crystal; system; theory; remark; result
hydroxylated wurtzite ZnO(0001) with 5.6×10¹⁴ cm⁻² bridging OH groups; reaction O-H* + ZrCl4 → O-ZrCl3* + HCl (first ligand exchange), lateral cell area of 1.08 nm²; r2SCAN+rVV10; "a more strongly bound state lies off this path; the polar slab has an unscreened field"; zero-point correction to the adsorption energy before reaction 0.06 eV
Si(110) covered by 1 ML H (one per top Si atom); "etch step (*Si)(*SiH)SiI2 + I(g) → (*SiH)SiI3 + *Si• (I• breaking the Si-Si back bond; once the site has reacted with 1 HI), A = 1.25 nm² per surface cell"; r2SCAN+rVV10; without the halogen atom's spin-orbit coupling; "zero-point correction to the adsorption energy before reaction 0.01 eV; zero-point correction to the reaction energy (from the separated reactants to the product) 0.03 eV"
H-terminated 4H-SiC(000-1) (one H per surface C atom); etch step H2O2(g) → H2O (near the surface, with no covalent bond to it) + O (on the site's neighbour Si and a further C), with the surface's Si-C parted (the first reaction of H2O2 near the C-Si back bond of (*Si)3CH), 0.98 nm² slab model; r2SCAN+rVV10; on the hexagonally stacked one of this polytype's two terraces; "zero-point correction to the adsorption energy before reaction 0.03 eV; zero-point correction to the reaction energy (from the separated reactants to the product) 0.10 eV"
bare Cu(100); reaction MoCl5 → MoCl4* + Cl* (dissociative adsorption), 1.01 nm² cell; r2SCAN+rVV10; -; "zero-point correction to the adsorption energy before reaction 0.00 eV; zero-point correction to the reaction energy (from the separated reactants to the product) -0.01 eV"